{"formula": "pristine titanium (0001) substrate", "case": "surface Ti atom (bonded to 2 H and 9 Ti, and to C of the adsorbate; 0.2 Å above the adsorbate-free surface's top heavy atom; one of 2 alike) beside reacted SiMe3(NHSiMe3) (split into C6H12NSi2 (on Ti) and 7 × H (on Ti)), at a coverage of 0.84/nm²", "xc": "r2SCAN ΔSCF on r2SCAN+rVV10 geometries", "remark": "its lab check passed, but had no case like this; other products may be lower", "core-level Ti 2p3/2 binding energy (from the Fermi level, calibrated to one measured line) [eV]": 453.96, "core-level Ti 2p3/2 binding-energy shift (relative to the substrate's own line) [eV]": 0.23, "initial-state part of the Ti 2p3/2 shift (relative to the substrate's own line) [eV]": 0.29, "final-state (screening) part of the Ti 2p3/2 shift (relative to the substrate's own line) [eV]": -0.06}
{"formula": "pristine nickel (111) substrate", "case": "Ti atom (in C6H18N3Ti; bonded to 3 N, and to 2 Ni of the surface) of the adsorbed product of the step Ti(NMe2)4 → Ti(NMe2)3* + NMe2*, at a coverage of 1.20/nm²", "xc": "RPBE ΔSCF on r2SCAN+rVV10 geometries", "remark": "its lab check passed, but had no case like this; its calibration, in a metal, may not carry over; the product may have lower forms; less sure for a transition metal in a compound", "core-level Ti 2p3/2 binding energy (from the Fermi level, calibrated to one measured line) [eV]": 454.84}
{"formula": "pristine (001) facet of C54-type TiSi₂", "case": "surface Ti atom (bonded to 8 Si, and to Al of the adsorbate; level with the adsorbate-free surface's top heavy atom) beside reacted AlHMe2 (split into C2H6Al (on Si and Ti) and H (on Si and Ti)), at a coverage of 0.64/nm²", "xc": "RPBE ΔSCF on r2SCAN+rVV10 geometries", "remark": "its lab check passed, but had no case like this; the thin slab distorts; the surface is metastable, as it has a lower form; its calibration, in a metal, may not carry over; other products may be lower", "core-level Ti 2p3/2 binding energy (from the Fermi level, calibrated to one measured line) [eV]": 453.94}
{"formula": "monoclinic HfO2(010) between TiN(001) electrodes", "case": "Ti atom (bonded to 1 O at 2.04 Å, 1 C at 2.07 Å and 4 N at 2.08 to 2.26 Å; bonded to the added C; in the electrode's outer plane) at C on N's site (in the electrode's outer plane) in a stack", "xc": "LAK ΔSCF on r2SCAN geometries", "remark": "atoms' shifts narrowly missed their lab check; one small model of the interface; the stack has a lower, rebuilt form", "core-level Ti 2p3/2 binding energy (from the Fermi level, calibrated to one measured line) [eV]": 455.45, "core-level Ti 2p binding-energy shift (relative to the mean line inside the electrode without the defect) [eV]": 0.48}